Calculated properties

| Crystal | Space group | Method | Result |
|---|---|---|---|
| Sn₃MnTi₅ | P6₃/mcm | r²SCAN | nearest neighbours (Ti–Mn) 2.49 Å; nearest neighbours (Ti–Ti) 2.75 Å; nearest neighbours (Ti–Sn) 2.82 Å |
| Al₆Ni₆Y | Immm | r²SCAN | nearest neighbours (Ni–Al) 2.45 Å; nearest neighbours (Ni–Ni) 2.45 Å; nearest neighbours (Y–Al) 2.82 Å |
| ZnCs₂Ge₂O₆ | C222₁ | r²SCAN | nearest neighbours (Ge–O) 1.73 Å; nearest neighbours (Zn–O) 1.96 Å; nearest neighbours (Cs–O) 3.06 Å |
| Ru₂La₃ | R3̄c | r²SCAN | nearest neighbours (La–Ru) 2.83 Å |